{"formula": "Ta₂Nb₂WC₅", "sg": "R3̄m", "case": "+2% biaxial strain in (0001), no Poisson relaxation", "xc": "DFT (PBEsol)", "energy relative to the unstrained cell [meV/atom]": 19.65, "mean in-plane stress, positive in tension [GPa]": 14.57}
{"formula": "Cu₂HgHfS₄", "sg": "I4̄2m", "xc": "SevenNet-l3i5 (machine-learned potential)", "volume [Å³/atom]": 21.7}
{"formula": "TiSSe", "case": "nanosheet, +2.4% in-plane uniaxial strain perpendicular to the shortest lattice vector", "xc": "LDA (VWN)", "calculated band gap [eV]": 0.00}
{"formula": "TiWAl₂", "sg": "I4/mmm", "xc": "DFT (PBE)", "density [g/cm³]": 7.592, "mean distance to the nearest neighbour [Å]": 2.757, "lattice constant a [Å]": 3.899, "lattice constant c [Å]": 8.222, "mean distance from the W site to its 12 nearest neighbours [Å]": 2.807}